First-principles data

Within rev-vdW-DF2, Ru(CH3)Cp(CO)2 adsorbed on Ru(0001) (remark: this method missed its lab check on binding energies) is found to have an adsorption Gibbs free energy ΔG_ads(T, p) at T = 200 °C and p = 10 Pa, harmonic approximation of -1.37 eV, an adsorption Gibbs free energy ΔG_ads(T, p) at T = 300 °C and p = 10 Pa, harmonic approximation of -1.06 eV and an adsorption Gibbs free energy ΔG_ads(T, p) at T = 400 °C and p = 10 Pa, harmonic approximation of -0.76 eV.
N2H4(ads) on Mo(111) was studied in rev-vdW-DF2 (remark: this method missed its lab check on binding energies), where its adsorption Gibbs free energy ΔG_ads(T, p) at T = 200 °C and p = 10 Pa, harmonic approximation equals -0.22 eV, its adsorption Gibbs free energy ΔG_ads(T, p) at T = 300 °C and p = 10 Pa, harmonic approximation equals 0.03 eV and its adsorption Gibbs free energy ΔG_ads(T, p) at T = 400 °C and p = 10 Pa, harmonic approximation equals 0.29 eV.